Calculated properties

## ZnCo2Zr3 (P4/mmm), neutral antisite cobalt on the zirconium sublattice (Co_Zr) (next to 8 Co and 6 Zr), 24-site supercell
r²SCAN results
mean outward NN displacement Δr around the defect: -0.007 angstrom
max. displacement of host atoms: 0.086 angstrom

## TaV5C4 (C2/m)
r²SCAN results
min. internuclear distance: 1.998 angstrom